Crystal & Symmetry & Theory & Result \\
\hline
YCu2Sn2 & C2/m & r²SCAN & average Y Bader charge 1.70 e; average Cu Bader charge -0.47 e; average Sn Bader charge -0.38 e \\
C6H20N2S6 & P2/c, monoclinic & r²SCAN+rVV10 & average C Bader charge 0.24 e; average H Bader charge 0.11 e; average N Bader charge -1.10 e; average S Bader charge -0.25 e \\
Y4CAsSe2 & P2/m & r²SCAN & average Y Bader charge 1.81 e; average C Bader charge -2.35 e; average As Bader charge -1.92 e; average Se Bader charge -1.48 e \\
RhPd3Sb2 & C2/m & r²SCAN & average Rh Bader charge -0.30 e; average Pd Bader charge -0.25 e; average Sb Bader charge 0.53 e \\
Pt12Al3Sb & P4/mmm, tetragonal & r²SCAN & average Pt Bader charge -0.63 e; average Al Bader charge 2.16 e; average Sb Bader charge 1.07 e \\
Cu14AuSn & Amm2, orthorhombic & r²SCAN & average Cu Bader charge 0.02 e; average Au Bader charge -0.69 e; average Sn Bader charge 0.48 e \\
YCu6Si2 & P4/mmm, tetragonal & r²SCAN & average Y Bader charge 1.72 e; average Cu Bader charge -0.15 e; average Si Bader charge -0.42 e \\
CsH2PO4 & P2_1, monoclinic & r²SCAN & average Cs Bader charge 0.92 e; average H Bader charge 0.67 e; average P Bader charge 3.87 e; average O Bader charge -1.53 e \\